Simulation summary

LuCuSe2 [P3m1] by r2SCAN -> enthalpy of formation -1.4 eV atom⁻¹
LiNb2O5 [Cmcm] by r2SCAN -> density ρ 4.52 g/cm³, energy relative to competing phases 50 meV/atom, cohesive energy 6.33 eV atom⁻¹, DOS(E_F) 0.14 per eV per atom
CdCa2O3 [C2/m], start: r²SCAN by G0W0@r2SCAN -> min. E_g^dir (G0W0, r2SCAN start) 4.65 eV, lowest direct bandgap relative to the fundamental bandgap (one-shot GW from r2SCAN) 0.30 eV
Ru3Sn11Co5Te13 [P-1] by r2SCAN -> net magnetization 0.0 μB per atom